ordered Hf₀.₅Zr₀.₅O₂ (#7), Oᵢ-Si(Hf) pair, polar orthorhombic phase, Hf and Zr in alternate (001) planes, charge +1, spin 1/2, about C1 symmetry, nucleus: O with 1 Si at 1.80 Å, 2 Zr at 2.12 to 2.79 Å and 1 Hf at 2.31 Å, 2.49 Å from the atom with the most spin | HSE06 (remark: this charge is never the stable one) | ¹⁷O hyperfine coupling (A_xx + A_yy + A_zz)/3 -4.60 MHz | anisotropic ¹⁷O hyperfine coupling constant b (A∥ = a + 2b) -3.23 MHz | ¹⁷O NQCC -3.28 MHz | η_EFG 0.08 | spin-up minus spin-down electron count in the atom's Voronoi cell 0.017 electrons | net s-electron spin within the atom's projector augmented-wave sphere 0.001 electrons
zircon (ZrSiO₄), Va(Si) center, charge 0, spin 1, about C1 symmetry, nucleus: O with 1 O at 1.20 Å and 2 Zr at 2.46 to 2.68 Å, 1.2 Å from the atom with the most spin | HSE06 (remark: a lower, rearranged state exists; the state is in doubt) | ¹⁷O hyperfine coupling (A_xx + A_yy + A_zz)/3 -34.1 MHz | anisotropic ¹⁷O hyperfine coupling constant b (A∥ = a + 2b) 38.0 MHz | ¹⁷O NQCC -10.1 MHz | η_EFG 0.23 | spin-up minus spin-down electron count in the atom's Voronoi cell 0.818 electrons | net s-electron spin within the atom's projector augmented-wave sphere 0.012 electrons
A-lanthana, Zr(La)-F(O) pair, charge +1, spin 1/2, on the O site with 6 La at a mean 2.73 Å, about C1 symmetry, nucleus: O with 1 Zr at 2.14 Å and 3 La at 2.31 to 2.37 Å, 2.14 Å from the atom with the most spin | DD-PBE0 on HSE06 geometries | ¹⁷O hyperfine coupling (A_xx + A_yy + A_zz)/3 -6.47 MHz | anisotropic ¹⁷O hyperfine coupling constant b (A∥ = a + 2b) -6.24 MHz | spin-up minus spin-down electron count in the atom's Voronoi cell 0.074 electrons
monoclinic ZrO2 (P21/c), Ge on Zr's site next to Ta on Zr's site, charge 0, spin 1/2, about C1 symmetry, nucleus: O with 1 Ta at 2.07 Å and 2 Zr at 2.12 to 2.20 Å, 2.61 Å from the atom with the most spin | PBEsol on HSE06 geometries (remark: this charge is never the stable one) | ¹⁷O hyperfine coupling (A_xx + A_yy + A_zz)/3 -41.6 MHz | anisotropic ¹⁷O hyperfine coupling constant b (A∥ = a + 2b) -7.51 MHz | ¹⁷O NQCC -1.10 MHz | spin-up minus spin-down electron count in the atom's Voronoi cell 0.063 electrons
monoclinic HfO2 (P21/c), La on Hf's site next to interstitial Cu, charge +1, spin 1/2, about C1 symmetry, nucleus: O with 1 Cu at 1.91 Å and 3 Hf at 2.13 to 2.20 Å, 1.91 Å from the atom with the most spin | HSE06 | ¹⁷O hyperfine coupling (A_xx + A_yy + A_zz)/3 -33.7 MHz | anisotropic ¹⁷O hyperfine coupling constant b (A∥ = a + 2b) -17.4 MHz | ¹⁷O NQCC -3.16 MHz | η_EFG 0.57 | spin-up minus spin-down electron count in the atom's Voronoi cell 0.094 electrons | net s-electron spin within the atom's projector augmented-wave sphere 0.004 electrons
rutile germania (#136), Ga(Ge)-Al(Ge) pair, charge 0, spin 1, about Cs symmetry, nucleus: O with 3 Ge at 1.89 to 1.90 Å, 4.91 Å from the atom with the most spin, mean of 2 alike | DD-PBE0 on HSE06 geometries | ¹⁷O hyperfine coupling (A_xx + A_yy + A_zz)/3 -2.08 MHz | anisotropic ¹⁷O hyperfine coupling constant b (A∥ = a + 2b) -2.84 MHz | ¹⁷O NQCC 7.71 MHz | spin-up minus spin-down electron count in the atom's Voronoi cell 0.029 electrons
alpha-aluminum oxide, Hf(Al)-Hf(Al) pair, charge +1, spin 1/2, about D3 symmetry, nucleus: O with 3 Al at 1.85 to 2.00 Å and 1 Hf at 2.01 Å, 2.01 Å from the atom with the most spin, mean of 6 alike | DD-PBE0 on HSE06 geometries | ¹⁷O hyperfine coupling (A_xx + A_yy + A_zz)/3 -1.09 MHz | anisotropic ¹⁷O hyperfine coupling constant b (A∥ = a + 2b) -1.97 MHz | spin-up minus spin-down electron count in the atom's Voronoi cell 0.018 electrons
wurtzite ZnO (P63mc), Cu on Zn's site next to Si on Zn's site, charge +2, spin 1/2, about C1 symmetry, nucleus: O with 1 Si at 1.64 Å and 2 Zn at 2.07 to 2.09 Å, 2.51 Å from the atom with the most spin | r²SCAN on HSE06 geometries (remark: in a test radical the isotropic part was over 25% off the all-electron value) | ¹⁷O hyperfine coupling (A_xx + A_yy + A_zz)/3 3.75 MHz | anisotropic ¹⁷O hyperfine coupling constant b (A∥ = a + 2b) -0.20 MHz
monoclinic gallium(III) oxide, Ca(Ga)-Be(Ga) pair, charge -1, spin 1/2, on the Ga site with 4 O at a mean 1.84 Å and the Ga site with 6 O at a mean 2.00 Å, about C1 symmetry, nucleus: O with 1 Be at 1.63 Å and 2 Ga at 1.84 to 1.93 Å, 2.41 Å from the atom with the most spin | DD-PBE0 on HSE06 geometries | ¹⁷O hyperfine coupling (A_xx + A_yy + A_zz)/3 -19.9 MHz | anisotropic ¹⁷O hyperfine coupling constant b (A∥ = a + 2b) -17.1 MHz | ¹⁷O NQCC 4.82 MHz | spin-up minus spin-down electron count in the atom's Voronoi cell 0.097 electrons
anatase TiO2 (I41/amd), Cr on Ti's site, charge +2, spin 1, about Cs symmetry, nucleus: O with 1 Cr at 1.87 Å and 2 Ti at 2.00 to 2.01 Å, 1.87 Å from the atom with the most spin, mean of 2 alike | HSE06 (remark: a lower, rearranged state exists; the ground state is unsure) | ¹⁷O hyperfine coupling (A_xx + A_yy + A_zz)/3 -5.18 MHz | anisotropic ¹⁷O hyperfine coupling constant b (A∥ = a + 2b) -5.21 MHz | ¹⁷O NQCC -3.74 MHz | η_EFG 0.11 | spin-up minus spin-down electron count in the atom's Voronoi cell 0.072 electrons | net s-electron spin within the atom's projector augmented-wave sphere 0.002 electrons
α-quartz silicon dioxide, Re(Si) center, charge +1, spin 1, about C2 symmetry, nucleus: O with 2 Si at 1.60 to 1.62 Å, 3.52 Å from the atom with the most spin, mean of 2 alike | r²SCAN on HSE06 geometries (remark: in a test radical the isotropic part was over 25% off the all-electron value) | ¹⁷O hyperfine coupling (A_xx + A_yy + A_zz)/3 -0.45 MHz | anisotropic ¹⁷O hyperfine coupling constant b (A∥ = a + 2b) -0.29 MHz
rutile stannic oxide (#136), Nb(Sn)-Al(Sn) pair, charge +1, spin 1/2, about Cs symmetry, nucleus: O with 1 Al at 1.93 Å and 2 Sn at 2.10 Å, 2.69 Å from the atom with the most spin, mean of 2 alike | DD-PBE0 on HSE06 geometries | ¹⁷O hyperfine coupling (A_xx + A_yy + A_zz)/3 -7.02 MHz | anisotropic ¹⁷O hyperfine coupling constant b (A∥ = a + 2b) -7.90 MHz | ¹⁷O NQCC 5.96 MHz | spin-up minus spin-down electron count in the atom's Voronoi cell 0.044 electrons
cubic magnesia (#225), Nb(Mg) center, charge +1, spin 1, about D4h symmetry, nucleus: O with 6 Mg at 2.08 to 2.11 Å, 4.7 Å from the atom with the most spin, mean of 8 alike | DD-PBE0 on HSE06 geometries | ¹⁷O hyperfine coupling (A_xx + A_yy + A_zz)/3 -0.38 MHz | anisotropic ¹⁷O hyperfine coupling constant b (A∥ = a + 2b) -0.15 MHz | ¹⁷O NQCC -0.05 MHz | spin-up minus spin-down electron count in the atom's Voronoi cell 0.001 electrons
cubic Y2O3 (Ia-3), Ge on Y's site next to a vacancy of O, charge -2, spin 1/2, on the Y site with 6 O at a mean 2.28 Å, about C1 symmetry, nucleus: O with 1 Ge at 1.93 Å and 3 Y at 2.23 to 2.34 Å, 1.93 Å from the atom with the most spin | PBEsol on HSE06 geometries | ¹⁷O hyperfine coupling (A_xx + A_yy + A_zz)/3 -4.83 MHz | anisotropic ¹⁷O hyperfine coupling constant b (A∥ = a + 2b) -8.15 MHz | ¹⁷O NQCC -4.63 MHz | spin-up minus spin-down electron count in the atom's Voronoi cell 0.058 electrons
tetragonal hafnium orthosilicate (#141), P(Si)-La(Hf) pair, charge -1, spin 1/2, about C1 symmetry, nucleus: O with 1 Si at 1.63 Å and 2 Hf at 2.11 to 2.26 Å, 3.21 Å from the atom with the most spin | PBEsol on HSE06 geometries (remark: this charge is never the stable one) | ¹⁷O hyperfine coupling (A_xx + A_yy + A_zz)/3 -14.0 MHz | anisotropic ¹⁷O hyperfine coupling constant b (A∥ = a + 2b) -1.92 MHz | ¹⁷O NQCC -2.49 MHz | spin-up minus spin-down electron count in the atom's Voronoi cell 0.025 electrons